DFT results

Formula & Space group & Case & Method & Remark & Result \\
\hline
monoclinic HfO2 & P21/c & interstitial F next to interstitial H, charge +1, C1 symmetry, atom: the defect's H, with 1 O and 1 Hf as neighbours & r²SCAN & - & Einstein frequency along the stiffest axis (all other atoms fixed) 3461 cm^-1; Einstein wavenumber along the intermediate principal axis (all other atoms fixed) 868 cm^-1; ν̃_E (softest axis, all other atoms fixed) 806 cm^-1 \\
a free-standing (110) film of 4 cation layers cut from non-polar orthorhombic (Pbcn) Hf0.5Zr0.5O2 & - & indexed on a 5.0 × 5.7 × 5.2 Å cell, Hf and Zr in alternate planes, bare & r2SCAN on r2SCAN+rVV10 geometries & not checked against measurements & surface energy γ (mean of both faces) 1.55 J/m^2; relative energy with the bulk monoclinic (P21/c) phase set to zero 581.5 meV per cation; parent bulk phase energy with the monoclinic (P21/c) bulk set to zero 107.5 meV per cation; vacuum-level difference ΔE_vac between the two sides (absolute value) 0.00 eV \\
AgTaO3 in its perovskite form & - & relaxed to zero stress, R-3c symmetry, referred to the pseudocubic cell with a ≤ b ≤ c & DFT-LDA & the same calculation in r2SCAN+rVV10 missed its lab check; the soft mode is very sensitive to the pseudopotentials & frequency of the soft mode polarized along a 52 cm^-1; soft-mode wavenumber along b 52 cm^-1; soft-mode frequency ωs in the c direction 52 cm^-1; fraction of the a-axis ionic permittivity due to the soft mode 0.13; proportion of the ionic dielectric response along b arising from the soft phonon 0.13; soft-mode share of the c-axis lattice permittivity 0.43 \\
4H-silicon carbide & - & Ca_i diffusion, path: the lowest for long-range travel within one plane, charge +2 & HSE & a rival form or path lies close; not checked against measurements & lowest principal value of the migration dipole tensor, P_saddle − ⟨P_ground⟩ with the ground state averaged over its orientations (positive when it dilates the lattice) -1.5 eV; middle eigenvalue of ΔP = P_saddle − ⟨P_ground state⟩, with ⟨ ⟩ the average over orientations (positive for lattice expansion) 0.4 eV; max. principal value of the migration dipole tensor, transition state minus orientational average of the ground state (> 0 for expansion) 22.2 eV \\
clean W(110) & - & reaction MoCl5 → MoCl4* + Cl* at a full inhibitor layer of butylphosphonic acid (bound by BuPO3H2 → PC4H10O3* + ½ H2; 5.4 per nm²), surface cell area 1.48 nm², p = 10 Pa & transition-state theory on rev-vdW-DF2//r2SCAN+rVV10 & not checked against measurements; an unconfirmed saddle; each molecule is taken to wait as the bound ion; the adsorbed precursor is ionized, so this holds only at about one per cell; with estimated vibrations & Arrhenius activation energy of the reaction from the adsorbed state at 400 °C 1.24 eV; log10 of the rate constant from the adsorbed state in s⁻¹ at 400 °C 2.1; log10 of the forward rate per site in s⁻¹ at 400 °C, ignoring the reverse reaction 1.0 \\
product complex of the gas-phase reaction Hf(N(CH3)2)3Cp + SiH(NH2)3 → HfH(N(CH3)2)2Cp + Si(NH2)3(N(CH3)2) & - & singlet; second reactant: a molecular model of a hydride on nitride; surface modeled: silicon nitride & PBE0-D3(BJ)//ωB97X-D3(BJ) & not checked against measurements & relative enthalpy ΔH at 298 K (isolated reactants taken as zero) -23.9 kJ mol⁻¹ \\
reaction ScCpCl* → ScCl* + (Cp)* on Sc/Si-terminated ScSi(010) (axes c < a < b) & - & - & rev-vdW-DF2 & a much lower path may exist & d(Sc–C) at the transition state for the bond being cleaved 3.55 Å; absolute value of the transition-state imaginary frequency, frozen slab 76 cm^-1; transition-state net Bader charge of the adsorbate -0.71 e; zero-point vibrational energy correction to the forward reaction barrier -0.03 eV \\
all-amorphous HfO2-on-InGaZnO4 stack & - & In atom (bonded to 6 O at 2.05 to 2.38 Å; 5.5 Å into the amorphous InGaZnO4 from the interface) in a stack & r2SCAN ΔSCF on HSE06 geometries & atoms' shifts narrowly missed their lab check; one small model of the interface & In 3d BE shift (reference: mean peak position inside the amorphous InGaZnO4 film) -0.02 eV \\